Calculated properties

r2SCAN+rVV10 on r2SCAN geometries run on GaN (space group P63mc), cleavage through a sheet of interstitial H in the (10-10) plane, wurtzite structure, 3.02 H per nm² or 1 per 2 primitive cells of the plane, neutral cell, cut between atomic planes 1.84 Å apart, with Ga and N outermost on both sides (remark: not checked against measurements) finished: change in rigid work of separation per H atom relative to the pure crystal = -3.38 eV, peak cohesive stress in unrelaxed cleavage, approximated by the stress at r2SCAN's peak-stress opening = 28.8 GPa, relative change in peak traction compared with the pure crystal, estimated at the r2SCAN peak opening = -25.3 %